ordered In0.75Ga0.25Te [I-42m, no. 121] by r2SCAN+rVV10 -> In 5s PDOS at EF (states/eV/In atom) 0.015, In 5p PDOS at EF (states/eV/In atom) 0.030, Ga 4s PDOS at EF (states/eV/Ga atom) 0.017, Ga 4p PDOS at EF (states/eV/Ga atom) 0.004, Te 5s PDOS at EF (states/eV/Te atom) 0.004, Te 5p PDOS at EF (states/eV/Te atom) 0.019